formula & symmetry & case & theory & remark & result \\
\hline
Sn2OFBr & Cmme & +5.4% shear strain between [010] and [001] & r2SCAN+D3(BJ)-ATM & - & lowest optical phonon at the zone centre (negative if imaginary) 50.90 cm⁻¹; mean electronic relative permittivity 5.623; long-wavelength refractive index (mean over directions) 2.371 \\
K2Cd2OSe2 & C2/m & +3% biaxial strain in the (010) plane, other dimensions held & SevenNet-0 (machine-learned potential) & - & lowest optical phonon at the zone centre (negative if imaginary) 57.88 cm⁻¹ \\
PbCd5Se6 & C2/m, no. 12 & - & SevenNet-l3i5 (machine-learned potential) & - & lowest optical phonon at the zone centre (negative if imaginary) 33.30 cm⁻¹ \\
B2 NiAl & Pm-3m & +6.75% shear strain between [001] and [110] & HSE06 & - & lowest optical phonon at the zone centre (negative if imaginary) 248.1 cm⁻¹ \\
In3Ga2Al2Sb7 & I-4m2, no. 119 & - & r2SCAN & - & lowest optical phonon at the zone centre (negative if imaginary) 31.97 cm⁻¹; mean lattice thermal conductivity at 300 K 11.66 W/(m K); lattice thermal conductivity across the c axis at 300 K 13.91 W/(m K); mean lattice thermal conductivity at 300 K with a single isotope of each element 11.77 W/(m K) \\
1T-PtS2 & P-3m1, no. 164 & [1-100], [0001] shear strain component = +1.12% & vdW-DF3-opt2 & doubtful: it relaxed to a cell whose proportions differ from the given one's by over 8% & lowest optical phonon at the zone centre (negative if imaginary) 289.1 cm⁻¹ \\
LaInTe2 & Amm2, no. 38 & - & LDA & - & lowest optical phonon at the zone centre (negative if imaginary) 22.01 cm⁻¹ \\
Al4N2PAs & Pm, no. 6 & - & r2SCAN & - & lowest optical phonon at the zone centre (negative if imaginary) 95.98 cm⁻¹ \\
Mg3BN3 & P4/mmm, no. 123 & ε_biax = -1.5% in the (001) plane & HSE06 & - & lowest optical phonon at the zone centre (negative if imaginary) 151.3 cm⁻¹ \\
Be2Zn3CdSe2Te4 & C2, no. 5 & uniaxially strained by +2% along [100] & r2SCAN & - & lowest optical phonon at the zone centre (negative if imaginary) 46.98 cm⁻¹ \\
Cu2Al3 & P-3m1, no. 164 & uniaxially strained by -1% along [11-20] & PBEsol & - & lowest optical phonon at the zone centre (negative if imaginary) 125.4 cm⁻¹ \\
MgLa2TiO6 & R-3, no. 148 & - & r2SCAN & - & lowest optical phonon at the zone centre (negative if imaginary) -28.31 cm⁻¹; mean electronic relative permittivity 4.851; long-wavelength refractive index (mean over directions) 2.202; birefringence (extraordinary less ordinary index) -0.064 \\
OsRuFe2P8 & C2/m & +1% uniaxial strain along [001] & SevenNet-0+D3(BJ) (machine-learned potential) & - & lowest optical phonon at the zone centre (negative if imaginary) -155.2 cm⁻¹ \\
Ca2ThS4 & Cmmm, no. 65 & uniaxially strained by -3% along [001] & r2SCAN+D3(BJ)-ATM & - & lowest optical phonon at the zone centre (negative if imaginary) 63.08 cm⁻¹; mean electronic relative permittivity 4.595; long-wavelength refractive index (mean over directions) 2.144 \\
Zn2Si & Fm-3m, no. 225 & - & LDA & - & lowest optical phonon at the zone centre (negative if imaginary) 135.7 cm⁻¹ \\
YSn & Cmcm, no. 63 & - & r2SCAN & - & lowest optical phonon at the zone centre (negative if imaginary) 72.30 cm⁻¹ \\
zinc-blende BeTe & - & uniaxially strained by -2.25% along [110] & HSE06 & - & lowest optical phonon at the zone centre (negative if imaginary) 476.2 cm⁻¹ \\
MoCr2Al & Fm-3m, no. 225 & - & r2SCAN & doubtful & lowest optical phonon at the zone centre (negative if imaginary) 223.2 cm⁻¹ \\
Ba2HfZrO6 & Fm-3m & -2% biaxial strain in the (001) plane & r2SCAN & - & lowest optical phonon at the zone centre (negative if imaginary) -78.81 cm⁻¹ \\
NaP3 & I4/mcm, no. 140 & - & r2SCAN+D3(BJ)-ATM & - & lowest optical phonon at the zone centre (negative if imaginary) 34.27 cm⁻¹ \\
Pb4Cd2S3Se3 & C2/m & +2.25% uniaxial strain along [010] & PET-OMat-S (machine-learned potential) & - & lowest optical phonon at the zone centre (negative if imaginary) -43.05 cm⁻¹ \\
Sr2ZnCuAs2 & P-6m2 & - & HSE06 & - & lowest optical phonon at the zone centre (negative if imaginary) -64.40 cm⁻¹ \\
Ti4ZnCoN2 & Amm2, no. 38 & ε_biax = +1.2% in the (010) plane & PBEsol & - & lowest optical phonon at the zone centre (negative if imaginary) -35.05 cm⁻¹ \\
AgBr & P42/mnm, no. 136 & - & BLYP & - & lowest optical phonon at the zone centre (negative if imaginary) 12.20 cm⁻¹ \\
VAuAl & P63/mmc & - & HSE06 & not the ground state & lowest optical phonon at the zone centre (negative if imaginary) 76.58 cm⁻¹ \\
TiAlO3 & R-3 & on the lattice of TiRuO3 & r2SCAN & - & lowest optical phonon at the zone centre (negative if imaginary) -1232 cm⁻¹ \\
Be2AgGaSe4 & I-42m & - & r2SCAN & - & lowest optical phonon at the zone centre (negative if imaginary) 66.13 cm⁻¹ \\
AuGeAs2 & C2/m, no. 12 & under biaxial strain of +1.5% in the (010) plane, other dimensions fixed & HSE06 & - & lowest optical phonon at the zone centre (negative if imaginary) -69.78 cm⁻¹ \\
Nb2MoZn & P4/mmm & -2.25% uniaxial strain along [110] & BEEF-vdW & - & lowest optical phonon at the zone centre (negative if imaginary) 129.1 cm⁻¹ \\
BeHg3S4 & I-42m, no. 121 & ε_biax = +1% in the (001) plane & PET-OMAD-S (machine-learned potential) & - & lowest optical phonon at the zone centre (negative if imaginary) 34.21 cm⁻¹ \\
beta-Sn & - & under biaxial strain of +1.6% in the (100) plane, other dimensions fixed & MACE-MPA-0 (machine-learned potential) & - & lowest optical phonon at the zone centre (negative if imaginary) 46.19 cm⁻¹ \\
Bi2O2Se & I4/mmm, no. 139 & - & r2SCAN & - & lowest optical phonon at the zone centre (negative if imaginary) 20.15 cm⁻¹ \\